SrScAs (P4/nmm), neutral As vacancy, 48-atom cell, from the pure elements by r2SCAN+rVV10 => defect formation enthalpy ΔH<sub>f</sub> 4.24 eV
ordered YGa<sub>0.2</sub>Al<sub>0.8</sub> (P4/mmm, no. 123), (101)-oriented surface, 10.5 Å thick film by PBEsol => DOS within ~0.2 eV of E<sub>F</sub> 0.721 states/eV per atom